Simulation summary

the fragmentation of an isolated Fe(C4H6)(CO)2 molecule into Fe(C4H6)(CO)⁻ and CO upon electron attachment (ligand: butadiene) was studied in B2GP-PLYP-D3(BJ)//ωB97X-D3(BJ) (remark: not checked against measurements; a ground state's spin is unsure; spin-contaminated), where its 0 K thermochemical limit for the reaction equals 0.99 eV.
An ordered monolayer of the thiol C4H10S (R-SH → RS* + ½ H2, R = butyl) on pristine Ta(110) (molecules packed at 5.21 per nm², 2 to a cell) was studied in rev-vdW-DF2 (remark: this kind of calculation missed its lab check), where its adlayer thickness from the outermost atom of the uncoated surface to that of the adsorbates, disregarding hydrogen equals 6.4 angstrom.
A hydroxyl's O at interstitial H (charge -1; with two electrons trapped on metals) in amorphous In-Zn oxide (In:Zn = 2:1) was studied in HSE06 ΔSCF on r2SCAN geometries (remark: a learned potential made the glass; most sites may ionize in a larger cell; some sites aren't minima in HSE06; most sites include a lasting rearrangement of the glass; most sites are probably less stable than at charge +1), where its O 1s ΔBE spread (1σ over 8 sites) equals 0.32 eV.
Vanadium at the zirconium position in t-zirconium(IV) oxide was studied in HSE06 (remark: less sure for a partly filled d or f shell; a charge may not be stable; the host's gap may be too narrow; this method missed its lab check), where its (+/0) CTL above the VBM equals 2.71 eV, its donor ionization energy (+/0) equals 3.03 eV, its acceptor ionization energy (0/−) equals 2.89 eV and its (0/−) CTL below the CBM equals 2.85 eV.
Within r2SCAN+rVV10//rev-vdW-DF2, cyclo-C(CHCH3)CHCHCHCH adsorbed on Ru(0001) (remark: the same calculation in rev-vdW-DF2 missed its lab check) is found to have an energy of adsorption (negative = exothermic) of -4.21 eV and a reaction energy of formation from gaseous CH4 and gaseous H2 of 5.13 eV.
Within rev-vdW-DF2, Al(CH2CHCH2)(CH3) adsorbed on the Al/Rh termination of RhAl(110) (remark: this method missed its lab check) is found to have a formation energy relative to Al(s), CH4(g) and H2(g) of 1.71 eV.
Within r2SCAN ΔSCF, Ge_i in zinc-blende Si0.5Ge0.5 (space group F-43m) (an ordered alloy, charge +2, atom: Si with 5 Ge at 2.40 to 2.53 Å, 2.5 Å from the defect) (remark: such values missed their lab check; one k-point can split like atoms by about 0.3 eV; the frozen core may make Si's shifts 10 to 20% too large) is found to have an initial-state Si 2p binding-energy shift with respect to the pristine crystal of 0.91 eV.
The reaction C5H13O2Si* + H2 → C5H14O2Si + H* at a full inhibitor layer of trimethoxy(propyl)silane (bound by Si(nPr)(OMe)3 + H* → SiC5H13O2* + CH4O; 2.5 per nm²) on amorphous HfO2 with 6.7 OH per nm² (1.19 nm² cell) was studied in rev-vdW-DF2//r2SCAN+rVV10 (remark: r2SCAN+rVV10 missed its lab check on layers' densities and losses; a higher saddle may lie on the way; one patch of a glass that a learned potential made; the reference surface relaxed to a lower form), where its energy barrier with respect to the adsorbed state equals 2.02 eV and its TS energy relative to separated reactants equals 1.97 eV.